Compound; Space group; Theory; Remark; Mixing energy relative to Fe3Ni2 and Mo3Ni2 in the C2/m structure [meV atom⁻¹]
FeMo2Ni2; C2/m; LAK; "not the ground state; doubtful: it includes the strain energy of another functional's geometry"; 87.12